At the rVV10 level, ordered AmAs0.5P0.5 (P4/mmm) shows a total magnetic moment per atom of 3.00 μB/atom.
According to DFT-r2SCAN, the (110) surface of MnFe2Ni3 (Amm2) (film 7.4 angstroms in thickness) has a total magnetic moment per atom of 2.05 μB/atom.
At the DFT-PBEsol level, GdNi2Pd2In (Imm2) shows a total magnetic moment per atom of 1.16 μB/atom.
At the DFT-r2SCAN level, a (101) film of CoIn2 (about 8 Å thick, with Ir for the outermost Co) shows a total magnetic moment per atom of 0.16 μB/atom.
According to SCAN+rVV10, TiAlO3 (Pnma) has a total magnetic moment per atom of 0.20 μB/atom.
At the DFT-r2SCAN level, a (0001) film of RuIr2Co2 (about 10 Å thick (on the ordered crystal's own axes), with Rh for the outermost Ir) shows a total magnetic moment per atom of 1.29 μB/atom.
According to DFT-PBEsol, the (001) surface of Mg4VO5 (I4/m) (film 4.2 angstroms in thickness) (remark: not the ground state) has a total magnetic moment per atom of 0.29 μB/atom.
At the DFT-PBEsol level, the (110) surface of MnFeNiGa (F-43m) (film 8.0 angstroms in thickness) (remark: doubtful) shows a total magnetic moment per atom of 0.68 μB/atom.
At the DFT-r2SCAN level, Fe6NiPtB8 (C2) shows a total magnetic moment per atom of 0.51 μB/atom.
At the DFT-HSE06 level, the (001) surface of NiSiO3 (C2/c) (film 4.9 angstroms in thickness) shows a total magnetic moment per atom of 0.40 μB/atom.
At the r²SCAN+rVV10 level, FeWO4Cl (P4/nmm) (remark: not the ground state) shows a total magnetic moment per atom of 0.71 μB/atom.
According to DFT-PBEsol, the (101) surface of V2Sn (I4/mmm) (9.1 Å film) has a total magnetic moment per atom of 0.24 μB/atom.
According to PBEsol+SOC, FeCoPt2 (I4/mmm) has a total magnetic moment per atom of 1.35 μB/atom.
According to DFT-r2SCAN, Co2Pt2Ni3 (R3m) has a total magnetic moment per atom of 0.96 μB/atom.
At the DFT-r2SCAN level, a (0001) film of Ru4Co (about 11 Å thick ({111} on the underlying cubic axes), with Ir for the outermost Ru) shows a total magnetic moment per atom of 0.46 μB/atom.
At the r²SCAN+rVV10 level, the (110) surface of Co2PdAl3 (P4/mmm) (film 5.9 angstroms in thickness) shows a total magnetic moment per atom of 0.29 μB/atom.